ωB97X-D3(BJ) gives the transition state of the gas-phase oxidative addition Ir(Me-amd)(CO)2 + H2O → IrH(Me-amd)(OH)(CO)2 (singlet path; Me-amd: N,N'-dimethylacetamidinate) a d(O–H) of the breaking bond of 1.36 Å, a bond order (Mayer) of the O–H bond undergoing cleavage of 0.38, a length of the forming Ir–O bond of 2.10 Å, a Mayer bond order of the developing iridium–oxygen bond of 0.53, a length of the forming Ir–H bond of 1.65 Å and a Mayer bond order of the developing iridium–hydrogen bond of 0.60.